Calculations on InGa2Al2As5 (space group Imm2) with LDA yield a mean atomic volume of 23.3 Å³ per atom.
Calculations on the (11-20) face of trigonal ZnGeN2 (space group P3m1, #156) (d_slab = 9.6 Å) with GGA-PBE yield an average distance from each atom to its closest neighbor of 1.877 Å, a z_max − z_min of the slab's atomic positions of 8.520 Å and a shortest interatomic distance of 1.769 Å.
With r²SCAN, we obtain for the (110) face of chalcopyrite InAgSe2 (space group I-42d, #122) (d_slab = 13.1 Å) an average distance from each atom to its closest neighbor of 2.583 Å, a z_max − z_min of the slab's atomic positions of 11.87 Å and a shortest interatomic distance of 2.494 Å.
With LDA (VWN), we obtain for a P(S) center (next to 3 V) in trigonal VWS2Se2 (space group P3m1, #156) (dopant: P, 25%) (remark: doubtful: the smearing may have much effect on the result) an electron spin polarization in an energy window around E_F of -1.21 %, a net μ_spin per cell of 0.250 μB and a largest single-site spin moment (m_max) of 0.214 μB.
Calculations on P substituting for N in rock-salt HfN (space group Fm-3m) (1 in 16) with GGA-PBE yield a cell length a of 4.593 Å, an average distance from the dopant site to its 6 nearest neighbors of 2.429 Å and a change in cell volume per atom of 3.386 %.
Calculations on KAgAlF5 (space group Pmmm) with GGA-PBEsol yield an average bond length from Ag to its 10 closest atoms of 2.686 Å.
Calculations on Co4SbAs3S4 (space group R3) with GGA-PBE (remark: doubtful: it includes the strain energy of another functional's geometry) yield a heat of formation of -0.40 eV atom⁻¹.
With rev-vdW-DF2, we obtain for Cl substituting for S in WMoS2Te2 (space group P-6m2) (1 in 8) a cell length a of 3.367 Å, a lattice constant c of 13.17 Å, an average distance from the dopant site to its 3 nearest neighbors of 2.553 Å and a change in cell volume per atom of 1.129 %.
Calculations on a thin (001)-oriented layer of FeNi (~9 Å slab cut parallel to {10-10} of the hexagonal parent structure, with Ru occupying the outermost Fe sites) with GGA-PBEsol yield an average distance from each atom to its closest neighbor of 2.477 Å, a z_max − z_min of the atomic positions of 7.260 Å and a nearest-neighbor distance between a substituted site and the rest of the film of 2.485 Å.
With rev-vdW-DF2, we obtain for a two-dimensional crystal of orthorhombic ordered GeS0.5Se0.5 (space group Pmc2_1, #26) (number of layers: 1) an electron affinity (EA) of 3.43 eV.
With r²SCAN, we obtain for a Sb(Ge) center in cubic ordered Si0.875Ge0.125 (space group P-43m, #215) (1 out of 4) a cell length a of 5.486 Å, an average distance from the dopant site to its 4 nearest neighbors of 2.572 Å and a change in cell volume per atom of 1.175 %.
With GGA-PBE, we obtain for a Se(C) center in trigonal TiHf2CN2 (space group P3m1, #156) (1 out of 4) (remark: doubtful: it includes the strain energy of another functional's geometry) a substitutional energy of 2.46 eV.
Calculations on Co2CuS4 (space group Fd-3m) with TPSS yield a density of electronic states g(E) within roughly 0.4 eV on either side of the Fermi level of 0.488 states/eV per atom.
Calculations on the (110) face of beta-GaN (d_slab = 11.3 Å) with PBEsol+D3(BJ) yield a theoretical E_gap of 1.44 eV. Experiment gives bulk GaN (zincblende, F-43m) a band gap of 3.3 eV (low temperature).
Calculations on CaPdF6 (space group R-3) with GGA-PBEsol (remark: doubtful) yield a cell length a of 5.223 Å. Measurements on it find a = 5.19, c = 14.59 Å (LiSbF6 type).
With MACE-MPA-0 (machine-learned potential), we obtain for rhombohedral ordered GeTe0.25S0.75 (space group R3m, #160) a C44 of 5.73 GPa, a highest Γ-point phonon frequency of the simulation cell of 268.5 cm⁻¹, a ν_H of 0.288, a longitudinal wave velocity of the polycrystalline aggregate of 2.545 km s⁻¹, a transverse acoustic velocity v_T in polycrystalline form of 1.389 km s⁻¹ and a Debye characteristic temperature from elastic data of 156.8 K.
Calculations on tetragonal In8Ag3Ni (space group P422, #89) with GGA-PBE yield a density of electronic states g(E) within roughly 0.4 eV on either side of the Fermi level of 0.416 states/eV per atom and a mixing energy relative to AgIn2 and NiIn2 in the I4/mcm structure of 16.17 meV/atom.
With GGA-PBE, we obtain for the (111) face of cubic NiMo3 (space group Pm-3m, #221) (d_slab = 6.6 Å) (remark: doubtful: it includes the strain energy of another functional's geometry) a specific surface energy of 2.57 J/m^2.
With GGA-PBE, we obtain for the (110) face of beta-AgLi (space group Pm-3m, #221) (d_slab = 6.7 Å) an average distance from each atom to its closest neighbor of 2.699 Å, a z_max − z_min of the slab's atomic positions of 4.709 Å and a shortest interatomic distance of 2.642 Å.
With r²SCAN+rVV10, we obtain for orthorhombic TiZrHfN3 (space group Imm2, #44) a heat of formation of -1.98 eV atom⁻¹.
With HSE06@PBE, we obtain for the (110) face of B1 LiCl (d_slab = 9.0 Å) an electron affinity (EA) of 1.32 eV.
Calculations on the (10-10) surface of delta′-NbN (space group P63/mmc) (5.1 Å film) with PET-OMat-S (machine-learned potential) yield a specific surface energy of 1.64 J/m^2.
Calculations on a Va(Ge)^0 center in trigonal Si3GeSn2 (space group P3m1, #156) (vs. pure elements, 24 atoms/cell) with PET-OMAD-S (machine-learned potential) yield a formation energy E_f of 2.31 eV.
With GGA-PBE, we obtain for monoclinic YLaO3 (space group P2_1/m, #11) a cell length a of 5.986 Å, a b lattice parameter of 3.788 Å, a lattice constant c of 6.689 Å, a density ρ of 6.040 g/cm³, an average distance from each atom to its closest neighbor of 2.295 Å and a β (conventional cell) of 90.87 deg.